Simulation summary

Sr-Pd-Au compound SrPd4Au2 (space group I4/mmm); r²SCAN; volume 18.3 Å³ per atom
MnSbF4 (space group I4_1/amd); r2SCAN+U; volume 15.9 Å³ per atom
C14H11Br2Cu2N5 (space group P-1); r2SCAN+rVV10; volume 10.7 Å³ per atom
Hf-Pd-Al compound HfPdAl (space group P-62c); r²SCAN; volume 17.3 Å³ per atom
La-Co-Rh-Pd compound La8CoRhPd2 (space group P2/m); r²SCAN; volume 31.5 Å³ per atom
C16H10Cl4O6Zn (space group P-1); r2SCAN+rVV10; volume 11.7 Å³ per atom
Ag5SeF4 (space group I4/m); r²SCAN; volume 15.8 Å³ per atom
MgHf2Rh3 (space group P4/mmm); r²SCAN; volume 16.6 Å³ per atom
V2Ni3Si (space group P63/mmc); r²SCAN; volume 11.7 Å³ per atom
Mn-Pd-Cu compound MnPd14Cu (space group P4/mmm); r²SCAN; volume 14.7 Å³ per atom
gallium rhodium fluoride GaRhF6 (space group C2/m); r2SCAN+rVV10; volume 11.8 Å³ per atom
MgIr3Al2 (space group P4/mmm); r²SCAN; volume 13.8 Å³ per atom
Li2PbGeCl6 (space group R3); r2SCAN+rVV10; volume 23.6 Å³ per atom
Mo-Fe-Ga compound MoFe14Ga (space group Cmmm); r²SCAN; volume 12.1 Å³ per atom
Y6SbP2Te3 (space group C2/m); r2SCAN+rVV10; volume 26.9 Å³ per atom
Mg-Zr-Co compound Mg2ZrCo9 (space group R-3m); r²SCAN; volume 13.0 Å³ per atom
Ta2Ru (space group P-3m1); r²SCAN; volume 16.3 Å³ per atom
rubidium lithium manganese bromide Rb4LiMn3Br12 (space group Im-3m); r2SCAN+U+rVV10; volume 29.5 Å³ per atom
magnesium iridium silicide MgIr2Si2 (space group I4/mmm); r²SCAN; volume 15.6 Å³ per atom
La3SiTe2 (space group Immm); r2SCAN+rVV10; volume 32.8 Å³ per atom
TaNi2Ru (space group I4/mmm); r²SCAN; volume 13.0 Å³ per atom
Sc2MoC2 (space group C2/c); r²SCAN; volume 14.1 Å³ per atom
Y-Rh-Zn compound YRhZn (space group P-62m); r²SCAN; volume 18.7 Å³ per atom
La-Pd-Ga compound LaPd2Ga5 (space group Immm); r²SCAN; volume 18.5 Å³ per atom